First-principles data

Calculations on the reaction HfCp2Me2 → Hf(C5H5)Me2* + C5H5* (HfCp2Me2 = bis(cyclopentadienyl)dimethylhafnium) at a full inhibitor layer of butanethiol (bound by BuSH → C4H9S* + ½ H2; 5.7 per nm²) on clean ruthenium (0001) surface (1.57 nm² cell, gas at 10 Pa) with transition-state theory on rev-vdW-DF2//r²SCAN+rVV10 (remark: not checked against measurements; a surface atom is drawn up, over an unknown barrier; from a constrained structure, not a true saddle; the final products' energy is unknown; with estimated vibrations) yield a log10 of the site-normalized net reaction rate in s⁻¹ at 150 °C, with competing channels neglected of -77.3, a log10 of the site-normalized net reaction rate in s⁻¹ at 250 °C, with competing channels neglected of -63.2 and a log10 of the site-normalized net reaction rate in s⁻¹ at 350 °C, with competing channels neglected of -53.6. With transition-state theory on rev-vdW-DF2//r²SCAN+rVV10, we obtain for (cyclopentadienyl)indium adsorbed on a full inhibitor layer of (dimethylamino)trimethylsilane (bound by SiMe3(NMe2) + H* → SiC3H9* + C2H7N; 2.5 per nm²) on non-crystalline HfO2 with 6.7 surface OH groups per square nanometer (1.19 nm² cell) (remark: not checked against measurements; one patch of a glass that a learned potential made; with estimated vibrations) an activation energy for molecular desorption from the Arrhenius equation at 250 °C of 0.42 eV, a log10 of the rate coefficient for molecular desorption in s⁻¹ at 150 °C of 11.0, a log10 of the rate coefficient for molecular desorption in s⁻¹ at 250 °C of 12.0 and a log10 of the rate coefficient for molecular desorption in s⁻¹ at 350 °C of 12.7.